Simulation summary

We ran optB88-vdW on C14 TiCr2 (space group P63/mmc) (-1% biaxial strain in the (0001) plane) and found that its density of states N(E) averaged over approximately E$_{F}$ ± 0.4 eV is 0.843 states/eV per atom.
When rhombohedral silver cobalt iridium telluride (Ag$_{4}$Co$_{3}$IrTe$_{8}$) (space group R$\bar{3}$m, #166) (under biaxial strain of -1% in the (0001) plane) is calculated with r²SCAN+SOC, the density of states N(E) averaged over approximately E$_{F}$ ± 0.4 eV is 0.323 states/eV per atom.